formula  functional  remark  result
Yb<sub>3</sub>Ge<sub>5</sub> contact to InAlAs<sub>2</sub>(110)  r²SCAN with HSE06 band edges  this method failed a lab check: a barrier's change between two contacts on one III–V crystal; this method failed a lab check: a barrier's change between two nitrides or other such compounds on Si or Ge  electron barrier 0.25 eV; hole barrier 1.11 eV
HfIr<sub>3</sub> contact to c-BN(001)  DFT (r2SCAN)  -  interface energy 3.93 J/m²